## orthorhombic HfO2 (Pca2_1, orthorhombic), complex formed by aluminum substituting for hafnium and an oxygen-site vacancy, charge 0, spin 1/2, on the O site with 4 Hf at a mean 2.18 Å, about C1 symmetry, nucleus: Hf with 6 O at 2.03 to 2.25 Å, 3.42 Å from the atom with the most spin
PBEsol on HSE06 geometries results
remark: hardly checked against measurements for such a metal; the electron may be partly the host's own; the orbital term is left out, and may be large; the isotropic part lacks core polarization
A_iso(¹⁷⁷Hf): 29.2 MHz
axial part (A∥ − A_iso)/2 of the ¹⁷⁷Hf hyperfine tensor: 7.28 MHz